formula, symmetry, system, method, remark, result
YbCo2Ge2, I4/mmm, -, SCAN, -, DOS near E_F (about ±0.4 eV) 0.422 states/eV per atom
Al3GaIn2N6, P3m1, -, r²SCAN, -, volume per atom 12.2 Å3/atom
ordered Mg1.5Zn0.5Cu, Cmmm, -, r²SCAN, -, calculated density 4.643 g/cm^3; avg. NN distance r_NN 2.713 Å; a-axis length 4.486 Å; b 13.46 Å; unit cell dimension c 3.144 Å; ⟨d⟩ from the Cu site to its 14 NNs 2.917 Å
AlTiSb, P4/nmm, -, GGA-PBEsol, -, "elastic stiffness coefficient c33 144.6 GPa; elastic stiffness coefficient c44 34.65 GPa; direction-averaged ω_p 4.359 eV; intraband plasma energy for polarisation parallel to the basal plane 4.812 eV; free-carrier plasma energy in the c direction 3.269 eV; bulk resistivity × MFP, directional mean 11.10 10⁻¹⁶ Ω m²"
In2AgCuSe4, I-4, -, r²SCAN+SOC, -, volume per atom 26.2 Å3/atom
Zn4Si, Im-3m, constrained to the Au4Si lattice, HISS, -, calculated band gap 0.00 eV
WC-type MoP, -, -, GGA-PBEsol, -, in-plane ρλ product 12.53 10⁻¹⁶ Ω m²; ρ_0λ along c 8.947 10⁻¹⁶ Ω m²
Ti2SiPTe2, P-4m2, -, DFT-LDA, doubtful: it includes the strain energy of another functional's geometry, ΔH_f -0.80 eV/atom